Crystal; Symmetry; System; Method; Remark; E_form [eV]
Pd6AuIn8; R-3; neutral Au-on-Pd antisite, 30-atom cell, from the pure elements; DFT (PBEsol); -; 0.55
Ag2InZr; P4mm; neutral Zr antisite on the Ag site (12-fold site), 32-atom cell, from the pure elements; r²SCAN+SOC; doubtful: it includes the strain energy of another functional's geometry; 0.04
CaPt2Y; P4/mmm; neutral Ca antisite on the Y site, 32-atom cell, from the pure elements; hybrid DFT (HSE06); doubtful: it includes the strain energy of another functional's geometry; 0.94
Al4Ba2GaSi3; P-4m2; neutral missing Al atom (site 3 of 3), 40-atom cell, from the pure elements; r²SCAN+SOC; doubtful: it includes the strain energy of another functional's geometry; 0.62